| Formula | Space group | System | Theory | Remark | Lowest frequency of resonant phonon scattering, identified from phase shifts, sharp or broad [THz] |
|---|---|---|---|---|---|
| 4H-SiC | P63mc | Gd on C's site, 4H polytype, quasi-cubic (k) C site, charge +2, 1 unpaired electron, Gd relaxed off the site | PBEsol (partly with r2SCAN force constants) + T-matrix | not checked against measurements; the defect's scattering is probably a little low; a charged defect's resonance can depend on the cell's size; leaves out scattering by the defect's spin or reorientation; from a small supercell, whose images affect the defect strongly; rough, as its distortion may be an artifact of one k-point | 1.7 |